Calculated properties

Task: estimate the r2SCAN+U result for RbMn(NO₂)₃ [R3].
Answer: largest sphere-integrated spin magnetisation 4.38 μ_B

Task: estimate the r2SCAN result for SrNiAuSn₂ [P4/nmm].
Answer: nearest-neighbour Ni–Sn distance 2.51 Å, nearest-neighbour Au–Sn distance 2.80 Å and nearest-neighbour Sr–Sn distance 3.43 Å

Task: estimate the r2SCAN+rVV10 result for C₁₀H₂₀N₂NiS₄ [P2₁/c].
Answer: effective electron mass at 29° to the a* axis 10 m_0 and m_e*[010] 22 m_0

Task: estimate the r2SCAN+rVV10 result for Sr₂HgP₂ [Cmc2₁].
Answer: nearest-neighbour Hg–P distance 2.61 Å and nearest-neighbour Sr–P distance 2.98 Å